First-principles data

When an intact O₂ molecule in the interstitial space of amorphous In–Ga–Zn oxide (In/Ga/Zn = 10/1/1) (charge -1, as a superoxide ion, with O bonded to In at 2.36 Å, In at 2.37 Å, and O bonded to Ga at 2.17 Å, In at 2.51 Å) is calculated with r2SCAN (remark: a learned potential made the glass), the O-O bond length is 1.361 Å, the highest harmonic wavenumber of the defect's atoms, with the host held is 1029 cm-1 and the mean Bader charge of that O is -0.48 e.